First-principles data

WNi2Cu (P4/mmm)
functional: HSE12+SOC
computed bandgap energy: 0.0 eV

LuAuSSe (R-3m, no. 166)
functional: r2SCANh
computed bandgap energy: 1.7 eV

Cu3Au-type MnNi<sub>3</sub>
functional: revTPSS
computed bandgap energy: 0.0 eV
observed: band gap 0 eV (ordered fcc, metallic, no gap)

Ta<sub>2</sub>Ti<sub>2</sub>CN<sub>3</sub> (Pm, no. 6)
functional: LDA
computed bandgap energy: 0.0 eV